| Crystal | Symmetry | Case | Functional | Remark | Calculated width of the largest electronic gap close to EF [eV] |
|---|---|---|---|---|---|
| Cd₂OS | Pnma, No. 62 | neutral vacant Cd site (4-fold site), 32 atoms per supercell | r²SCAN+D4 | doubtful | 0.795 |